{"compound": "Si: the Si(001) surface with 2 Ge and 3 H added, structure 27cd29", "method": "PBEsol", "energy from the start [eV]": 0.02}